At the DFT (PBEsol) level, the (10-11) surface of A-type Lu2O3 (P-3m1) (8.1 Å film) shows a specific surface energy of 1.05 J/m2.

At the DFT (r2SCAN) level, the (0 0 1) facet of Bi₂In₂Ni₃ (No. 12) (5.1 Å thick layer) shows a specific surface energy of 0.41 J/m2.

According to DFT (PBE), the (11-20) surface of Si2CGe (P3m1) (3.4 Å film) (remark: doubtful: it includes the strain energy of another functional's geometry) has a specific surface energy of 0.42 J/m2.

In experiments on Fe (bcc, Im-3m), the mean surface energy is 2.1 J/m². At the DFT (PBEsol) level, the (1 1 0) facet of bcc elemental iron (No. 229) (13.8 Å thick layer) shows a specific surface energy of 2.91 J/m2.

In experiments on ZnSe (F-43m), the surface energy is 0.6 J/m² ((110) face, fracture energy, fracture experiments). According to WC, the (112̄0) facet of 2H-zinc monoselenide (4.0 Å thick layer) (remark: doubtful: it includes the strain energy of another functional's geometry) has a specific surface energy of 0.40 J/m2.

According to PET-OMAD-S+D3(BJ) (machine-learned potential), the (1 0 0) facet of MgSr₂B₂S₆ (No. 12) (4.8 Å thick layer) has a specific surface energy of 0.77 J/m2.

At the MACE-MPA-0 (machine-learned potential) level, the (10-10) surface of PdCo2 (P-3m1) (4.6 Å film) shows a specific surface energy of 1.92 J/m2.

According to DFT (r2SCAN), the (0001) facet of Nb₃Te₄ (No. 176) (7.3 Å thick layer) (remark: doubtful: it includes the strain energy of another functional's geometry) has a specific surface energy of 0.82 J/m2.

At the DFT (r2SCAN) level, the (101̄0) facet of LaNaTe₂ (No. 166) (4.0 Å thick layer) shows a specific surface energy of 0.54 J/m2.

According to SevenNet-l3i5 (machine-learned potential), the (0 0 1) facet of Ti₂HfN₃ (No. 71) (9.2 Å thick layer) has a specific surface energy of 2.40 J/m2.

According to SCAN, the (0 0 1) facet of rock-salt rubidium fluoride (No. 225) (11.5 Å thick layer) (remark: doubtful: it includes the strain energy of another functional's geometry) has a specific surface energy of 0.20 J/m2.

According to DFT (PBE), the (0 1 0) facet of GeSiN₂O (No. 9) (8.5 Å thick layer) has a specific surface energy of 1.73 J/m2.

At the PBE+rVV10L level, the (1 0 0) facet of TiHfN (No. 31) (6.3 Å thick layer) (remark: doubtful: it includes the strain energy of another functional's geometry) shows a specific surface energy of 2.65 J/m2.

According to revPBE, the (0 0 1) facet of rock-salt zirconium(III) nitride (6.9 Å thick layer) (remark: doubtful: it includes the strain energy of another functional's geometry) has a specific surface energy of 1.17 J/m2.

According to DFT (PBE), the (001) surface of Ruddlesden-Popper Ba2PbO4 (I4/mmm) (13.4 Å film) has a specific surface energy of 0.53 J/m2.

At the DFT (PBE) level, the (101) surface of CaCo2As2 (I4/mmm) (7.5 Å film) shows a specific surface energy of 0.95 J/m2.

In experiments on Al2O3 (phase not stated), the mean surface energy is 0.905 J/m² (face). According to BLYP, the (001) surface of theta-Al2O3 (C2/m) (11.0 Å film) (remark: doubtful: it includes the strain energy of another functional's geometry) has a specific surface energy of 1.46 J/m2.

At the DFT (r2SCAN) level, the (1 0 0) facet of Pt₂TiZrSi₂ (No. 31) (7.7 Å thick layer) shows a specific surface energy of 2.37 J/m2.

According to PET-OMAD-S (machine-learned potential), the (112̄0) facet of TiBeB (No. 187) (6.6 Å thick layer) has a specific surface energy of 3.41 J/m2.

At the PBEsol+D3(BJ) level, the (112̄0) facet of α-sodium aluminum dioxide (5.7 Å thick layer) (remark: doubtful: it includes the strain energy of another functional's geometry) shows a specific surface energy of 2.20 J/m2.

At the r²SCAN+D3(BJ) level, the (1 0 0) facet of AlGa₄P₅ (No. 44) (7.8 Å thick layer) (remark: doubtful: it includes the strain energy of another functional's geometry) shows a specific surface energy of 1.07 J/m2.

At the DFT (PBEsol) level, the (1 1 0) facet of WP (tungsten monophosphide) (No. 109) (3.4 Å thick layer) shows a specific surface energy of 2.23 J/m2.

According to PBE+U, the (112̄0) facet of delafossite CoPtO₂ (8.4 Å thick layer) (remark: doubtful: it includes the strain energy of another functional's geometry) has a specific surface energy of 1.71 J/m2.

At the DFT (PBE) level, the (1 0 0) facet of Al₂BiLaO₆ (No. 121) (10.7 Å thick layer) shows a specific surface energy of 1.09 J/m2.

At the vdW-DF-cx level, the (1 0 0) facet of Bi₂SrBa₃ (No. 71) (10.6 Å thick layer) (remark: doubtful: it includes the strain energy of another functional's geometry) shows a specific surface energy of 0.48 J/m2.

At the DFT (LDA) level, the (11-20) surface of Ag5In3 (P-3m1) (6.2 Å film) (remark: doubtful: it includes the strain energy of another functional's geometry) shows a specific surface energy of 0.92 J/m2.

At the RPBE level, the (0 1 0) facet of AlGaInAs₃ (No. 44) (8.3 Å thick layer) (remark: doubtful: it includes the strain energy of another functional's geometry) shows a specific surface energy of 0.44 J/m2.

At the DFT (PBEsol) level, the (0 0 1) facet of cuprostibite (dicopper antimonide) (18.5 Å thick layer) (remark: doubtful: it includes the strain energy of another functional's geometry) shows a specific surface energy of 0.78 J/m2.

At the DFT (r2SCAN) level, the (100) surface of TiCoSi (Pnma) (6.1 Å film) (remark: doubtful: it includes the strain energy of another functional's geometry) shows a specific surface energy of 2.71 J/m2.

At the DFT (PBE) level, the (11-20) surface of Hf4N3 (R3m) (4.8 Å film) shows a specific surface energy of 2.32 J/m2.

At the rigid-ion Morse (force field) level, the (0001) surface of ilmenite-type MgSnO3 (R-3) (14.1 Å film) shows a specific surface energy of 0.98 J/m2.

At the PBE+rVV10L level, the (1 1 0) facet of AlInN₂ (No. 122) (5.0 Å thick layer) (remark: doubtful: it includes the strain energy of another functional's geometry) shows a specific surface energy of 2.00 J/m2.